Computed values

- pristine Cu(111), reaction Ru(EtCp)(dmpd) → C14H19Ru* + H* (by C-H scission; Ru(EtCp)(dmpd) = (2,4-dimethylpentadienyl)(ethylcyclopentadienyl)ruthenium) at a full inhibitor layer of butanethiol (bound by BuSH → C4H9S* + ½ H2; 6.1 per nm²), less one molecule per cell,, lateral cell area: 1.48 nm²: rev-vdW-DF2//r²SCAN+rVV10 (remark: not checked against measurements; a product has no bond to the surface, and might desorb) reaction energy (from the separated reactants to the adsorbed products) 0.85 eV
- amorphous HfO2 with 6.7 OH per 100 Å² of surface, reaction [C6H5O3P]H* + Hf(NMe2)4 → [C6H5O3P]Hf(NMe2)3* + HNMe2 (Hf(NMe2)4 = tetrakis(dimethylamido)hafnium) at a full inhibitor layer of phenylphosphonic acid (bound by PhPO3H2 + OH* → PC6H5O3* + H* + H2O; 3.3 per nm²), lateral cell area: 1.19 nm²: optB88-vdW//r²SCAN+rVV10 (remark: not checked against measurements; one patch of a glass that a learned potential made) reaction energy (from the separated reactants to the adsorbed products) -0.93 eV
- pristine W(110), reaction Mo(NMe2)4 → Mo(NMe2)3* + NMe2* (Mo(NMe2)4 = tetrakis(dimethylamido)molybdenum) at a full inhibitor layer of aniline (bound by aniline → C6H6N* + ½ H2; 2.7 per nm²), less one molecule per cell,, lateral cell area: 1.48 nm²: r²SCAN+rVV10 (remark: not checked against measurements) reaction energy (from the separated reactants to the adsorbed products) -0.76 eV
- bare TiN(100) surface, reaction C2H5S2* → C2H4 + HS* + S* at a full inhibitor layer of 1,2-ethanedithiol (bound by ethanedithiol → C2H5S2* + ½ H2; 3.4 per nm²), lateral cell area: 1.78 nm²: optB88-vdW//r²SCAN+rVV10 (remark: r2SCAN+rVV10 missed its lab check on layers' densities and losses; other bonds change too; the products may lie far above their lowest places; the reference surface relaxed to a lower form) reaction energy (to the adsorbed products) 0.37 eV
- SiO2(101) (α-cristobalite, OCH3 coverage 4.9 nm⁻²), reaction OMe* + MoOCl4 → MoOCl4(OMe)* (bound by one of its O in the place of that OMe), lateral cell area: 1.63 nm²: HSE06-D3(BJ)//r²SCAN+rVV10 (remark: not checked against measurements) reaction energy (from the separated reactants to the adsorbed products) -0.42 eV
- O-precovered Ru(0001) (θ = 0.25 ML, hcp hollows, 2×2 structure), reaction [C6H5N]* + Hf(NMe2)4 → NMe2* + [C6H5N]Hf(NMe2)3 (Hf(NMe2)4 = tetrakis(dimethylamido)hafnium) at a full inhibitor layer of aniline (bound by aniline → C6H6N* + ½ H2; 4.0 per nm²), less one molecule per cell,, lateral cell area: 1.76 nm²: r²SCAN+rVV10 (remark: not checked against measurements) reaction energy (from the separated reactants to the adsorbed products) 0.65 eV
- uncovered cubic TaN(100) in a distorted form, reaction Ru(dmbd)(CO)3 → C9H9O3Ru* + H* (by C-H scission, on the surface's metal atoms; Ru(dmbd)(CO)3 = tricarbonyl(2,3-dimethylbutadiene)ruthenium), lateral cell area: 1.54 nm²: r²SCAN+rVV10 (remark: not checked against measurements; a structure isn't fully relaxed; other bonds change too; the ideal slab's distortion is peculiar to this cell) reaction energy (from the separated reactants to the adsorbed products) -3.21 eV
- dimerized (100) face of Si0.5Ge0.5 (2×1 reconstruction, every dimer atom singly H-terminated), reaction Ge-H* + MoCl5 → Ge-Cl* + MoHCl4, lateral cell area: 1.22 nm²: HSE06-D3(BJ)//r²SCAN+rVV10 with a ωB97M-V cluster correction (remark: not checked against measurements; one random arrangement of the alloy) reaction energy (from the separated reactants to the adsorbed products) -1.13 eV, reaction energy (from the separated reactants to the separated products) -0.32 eV, desorption energy of the gaseous product 0.82 eV